4H-CSi, B atom occupying a C lattice site complexed with H at an interstitial site, most stable geometry for each charge state | DD-r2SCAN (remark: the pair may not be bound; not checked against measurements) | lowest diagonal component of the elastic dipole tensor in its principal axes, for charge state -2 and a Fermi level at the valence band edge (positive if it swells the crystal): 7.0 eV | elastic dipole P_mid (intermediate eigenvalue, positive for outward expansion of the crystal), charge -2, E_F = VBM: 9.5 eV | maximum eigenvalue of the elastic dipole tensor P_ij for q = -2 and E_F = E_VBM (positive = expansive): 20.7 eV
diamond cubic Si in Fd-3m, No. 227, substitutional Sn complexed with the vacancy, most stable geometry for each charge state | DFT (r2SCAN) | lowest diagonal component of the elastic dipole tensor in its principal axes, for charge state -1 and a Fermi level at the valence band edge (positive if it swells the crystal): -19.8 eV | elastic dipole P_mid (intermediate eigenvalue, positive for outward expansion of the crystal), charge -1, E_F = VBM: -2.4 eV | maximum eigenvalue of the elastic dipole tensor P_ij for q = -1 and E_F = E_VBM (positive = expansive): 2.4 eV